Simulation summary

DFT (PBEsol) run on Ag4Si in Cc, No. 9, Al on the Si site (AlSi), 1 of 6 replaced finished: electronic DOS in a window of about ±0.4 eV centered on the Fermi energy = 0.225 states/eV per atom
r2SCAN meta-GGA run on Fe6Co (0001) surface in R-3m, No. 166, thickness t = 17.0 Å (remark: doubtful: it includes the strain energy of another functional's geometry) finished: surface energy = 2.89 J/m2
r2SCAN meta-GGA run on K7RbPd4S4Se4 in P1, No. 1 finished: mean separation ⟨d⟩ between potassium and its 11 closest neighbors = 3.460 Å
DFT (PBEsol) run on Pt7Cu in Fm-3m, No. 225, Hf on the Pt site (HfPt) (next to 12 Pt), 1 of 28 replaced finished: electronic DOS in a window of about ±0.4 eV centered on the Fermi energy = 1.049 states/eV per atom
r2SCAN meta-GGA run on Ti8Si (100) surface in I4/mmm, No. 139, thickness t = 12.9 Å finished: computed band gap = 0.00 eV
MVS run on BaMg5Au2 (010) surface in Immm, No. 71, thickness t = 12.4 Å finished: work function Φ = 3.09 eV
HSE06 hybrid DFT run on In3S4 in I41/amd, No. 141, Cr on the In site (CrIn) (6-fold site), 1 of 12 replaced finished: total spin magnetic moment of the cell = 3.711 μB, maximum local spin moment = 3.201 μB
mBEEF run on ScAlO3 perovskite (100) surface, thickness t = 10.4 Å finished: ionization potential (IP) = 6.89 eV
r2SCAN meta-GGA run on Sr2Pt6BSb in R-3m, No. 166 finished: cell length a = 5.883 Å, unit-cell parameter c = 19.34 Å
DFT (PBEsol) run on NiBiF5 in C2/c, Si substituting for Bi, 1 in 4 (remark: not the ground state) finished: total spin magnetic moment of the cell = 7 μB, maximum local spin moment = 1.563 μB
SOGGA run on Sc3Ru2Al (110) surface in P4/mmm, No. 123, thickness t = 4.6 Å finished: work function Φ = 4.01 eV
PET-OMAD-S (machine-learned potential) run on Sc3Ru2Ir in P4/mmm, (110) surface, 9.0 Å film finished: surface energy = 2.07 J/m2